DFT results

Calculations on MgCdZn4Se2Te4 (C222) with vdW-DF3-opt2 yield a theoretical band gap of 0.97 eV.

Calculations on InRuIrSn (Imm2) with SevenNet-l3i5 (machine-learned potential) yield a volume of 17.2 Å³/atom.

With DD-r2SCANH, we obtain for rutile-type ZrO2 (P42/mnm) a theoretical band gap of 5.83 eV. When ZrO2 (phase not stated) is measured, the band gap is 5.8 eV (gate oxide).

Calculations on BaAsPN4 (Cc) with DFT (LDA) yield a theoretical smallest direct gap of 2.550 eV.